Calculated properties

When a Si atom (bonded to 3 C at 1.83 to 1.88 Å and 1 N at 1.90 Å; bonded to the added N; 1.0 Å into the 4H-SiC from the interface at the Si face (0001) of 4H-SiC) at a C dangling bond (backed by three Si, a C adatom over a second-layer C) with N in place of the C (charge +2; 0.1 Å into the 4H-SiC from the interface at the Si face (0001) of 4H-SiC) in a stack of 4H-SiC slab with SiO₂-covered polar surfaces is calculated with HSE06 ΔSCF (remark: atoms' shifts narrowly missed their lab check; one small model of the interface; the frozen core made Si's shifts 12% too large in test molecules), the Si 2p core-level shift relative to the same atom in the defect-free structure is 2.27 eV.